Crystal; Space group; System; Theory; Remark; Result
zinc silicon nitride (ZnSiN₂); R-3m; neutral antisite silicon on the zinc sublattice, supercell of 28 atoms; DFT (PBEsol); -; "mean outward shift of the defect site's first shell of neighbours 0.010 Å; largest shift of a host atom 0.068 Å"
Cd₃SSeTe; Cm; (010)-oriented surface, thickness t = 8.7 Å; PBE+D3; doubtful: it includes the strain energy of another functional's geometry; surface energy 0.42 J/m²
Mg₃SSeTe; Imm2; (100)-oriented surface, thickness t = 6.4 Å; hybrid DFT (HSE06); -; calculated band gap 2.98 eV
MgCd₂ZnS₄; Amm2; -; DFT (PBE); -; mean electron mass 0.19 electron masses